First-principles data

## AuF6Rb (R-3)
HSE06+BSE results
binding energy of the first direct exciton: 4.303 eV
optical gap (lowest bright exciton): 3.094 eV

## cotunnite-type CaF2
HSE06+BSE results
binding energy of the first direct exciton: 1.432 eV
optical gap (lowest bright exciton): 8.538 eV
n at 589 nm including e–h interaction: 1.582
experimental value: CaF2 (Fm-3m): exciton binding energy 1 eV (single crystal, from exciton peak to conduction band bottom, spectra accuracy about 0.6 eV, X-ray emission/quantum yield spectra); CaF2 (fluorite, Fm-3m): refractive index 1.43 (at 1000 nm)

## BaBeSnO4 (Cm)
HSE06+BSE results
binding energy of the first direct exciton: 0.659 eV
n at 589 nm including e–h interaction: 1.945

## Br6RbScSn (P312)
HSE06+BSE results
binding energy of the first direct exciton: 1.169 eV
optical gap (lowest bright exciton): 2.540 eV

## C4CuN3 (Ima2), in the AgC4N3 lattice
HSE06+BSE results
binding energy of the first direct exciton: 1.542 eV
optical gap (lowest bright exciton): 3.208 eV
n at 589 nm including e–h interaction: 2.119

## BaF4Sr (P4/mmm)
HSE06+BSE results
binding energy of the first direct exciton: 1.333 eV
optical gap (lowest bright exciton): 7.526 eV
n at 589 nm including e–h interaction: 1.592

## CaO6PbSrZr (R3), under uniaxial strain of +0.8% in the [1-100] direction
G0W0+BSE results
binding energy of the first direct exciton: 0.509 eV
n at 589 nm including e–h interaction: 2.312

## CaC2N2Se2 (C2/c), +3.6% uniaxial strain along [010]
HSE06+BSE results
binding energy of the first direct exciton: 1.039 eV
n at 589 nm including e–h interaction: 2.188

## AgBC4N4 (P-43m)
HSE06+BSE results
binding energy of the first direct exciton: 1.909 eV
optical gap (lowest bright exciton): 4.273 eV
n at 589 nm including e–h interaction: 1.733

## rocksalt FK
HSE06+BSE results
binding energy of the first direct exciton: 1.686 eV
optical gap (lowest bright exciton): 6.397 eV
n at 589 nm including e–h interaction: 1.480
experimental value: exciton binding energy 0.9 eV (tightly bound (Frenkel) exciton), refractive index 1.355 (long-wavelength limit, n infinity)

## Cs2H2S (I4/mmm), in the Rb2H2S lattice
HSE06+BSE results
binding energy of the first direct exciton: 0.595 eV
optical gap (lowest bright exciton): 3.310 eV
n at 589 nm including e–h interaction: 2.203

## LiBO2 (Cc)
G0W0+BSE results
binding energy of the first direct exciton: 2.004 eV
optical gap (lowest bright exciton): 6.897 eV
n at 589 nm including e–h interaction: 1.606

## Li4OI2 (I4/mmm)
HSE06+BSE results
binding energy of the first direct exciton: 0.630 eV
optical gap (lowest bright exciton): 5.100 eV
n at 589 nm including e–h interaction: 2.203

## Mg2O4Si (P-3m1), +1% isotropic strain within the (0001) plane
HSE06+BSE results
binding energy of the first direct exciton: 0.737 eV
n at 589 nm including e–h interaction: 1.718
experimental value: unstrained Mg2O4Si (olivine): refractive index 1.651 (at 589 nm, mean index)

## SrSbO2Cl (Cmcm)
HSE06+BSE results
binding energy of the first direct exciton: 0.674 eV
n at 589 nm including e–h interaction: 2.160

## h-BN, +3.6% strain along the [1-100] axis, no transverse cell relaxation
G0W0+BSE results
binding energy of the first direct exciton: 0.766 eV
optical gap (lowest bright exciton): 5.933 eV
n at 589 nm including e–h interaction: 2.088
experimental value: unstrained BN (3-coordinated, P63/mmc): refractive index 1.952 (at 589 nm, mean over crystal directions); unstrained BN (hexagonal, P63/mmc): exciton binding energy 130 meV

## Sr2NCl (P63/mmc)
G0W0+BSE results
binding energy of the first direct exciton: 0.619 eV
optical gap (lowest bright exciton): 2.359 eV

## K3LuBr6 (R3)
HSE06+BSE results
remark: doubtful
binding energy of the first direct exciton: 1.810 eV
optical gap (lowest bright exciton): 4.180 eV
n at 589 nm including e–h interaction: 1.826

## CIN (R3m), at 3 GPa
HSE06+BSE results
binding energy of the first direct exciton: 1.159 eV
optical gap (lowest bright exciton): 4.396 eV
n at 589 nm including e–h interaction: 2.190

## α-BaHfO8P2, under uniaxial strain of -0.75% in the [001] direction
HSE06+BSE results
binding energy of the first direct exciton: 1.348 eV
optical gap (lowest bright exciton): 5.708 eV
n at 589 nm including e–h interaction: 1.780

## Ba3PbZr2O9 (P-3m1)
HSE06+BSE results
binding energy of the first direct exciton: 0.718 eV
n at 589 nm including e–h interaction: 2.268

## Ba2GaNbO6 (Fm-3m), +3% isotropic strain within the (111) plane
HSE06+BSE results
binding energy of the first direct exciton: 0.732 eV
n at 589 nm including e–h interaction: 2.297

## Cl6SiTl2 (Fm-3m)
HSE06+BSE results
binding energy of the first direct exciton: 0.877 eV
n at 589 nm including e–h interaction: 2.132

## F6K2Pb (P-3m1)
HSE06+BSE results
binding energy of the first direct exciton: 2.808 eV
optical gap (lowest bright exciton): 3.389 eV
n at 589 nm including e–h interaction: 1.601

## Fr2I6KLu (Fm-3m)
HSE06+BSE results
remark: doubtful
binding energy of the first direct exciton: 1.317 eV
optical gap (lowest bright exciton): 3.577 eV
n at 589 nm including e–h interaction: 2.051

## AlBiF6 (R-3), in the BiGaF6 lattice
HSE06+BSE results
binding energy of the first direct exciton: 1.747 eV
optical gap (lowest bright exciton): 5.495 eV
n at 589 nm including e–h interaction: 1.669

## HfO8TiZr2 (Pm)
HSE06+BSE results
binding energy of the first direct exciton: 1.350 eV
optical gap (lowest bright exciton): 3.923 eV
n at 589 nm including e–h interaction: 1.915

## LaO4Ta (I41/a)
HSE06+BSE results
remark: doubtful
binding energy of the first direct exciton: 0.851 eV
optical gap (lowest bright exciton): 5.787 eV
n at 589 nm including e–h interaction: 2.107

## K3Nb2O8Sc (P-3m1), in the K3LuNb2O8 lattice
HSE06+BSE results
binding energy of the first direct exciton: 1.413 eV
optical gap (lowest bright exciton): 4.409 eV
n at 589 nm including e–h interaction: 1.917

## RbLaSnBr6 (P312)
HSE06+BSE results
remark: doubtful
binding energy of the first direct exciton: 1.194 eV
optical gap (lowest bright exciton): 3.130 eV
n at 589 nm including e–h interaction: 2.049

## Mg3Zn2O5 (C2/m), +1.5% biaxial strain in the (010) plane
HSE06+BSE results
binding energy of the first direct exciton: 0.456 eV
n at 589 nm including e–h interaction: 1.911

## AsCs2NO6 (Pmm2)
G0W0+BSE results
binding energy of the first direct exciton: 3.698 eV
optical gap (lowest bright exciton): 4.973 eV
n at 589 nm including e–h interaction: 1.603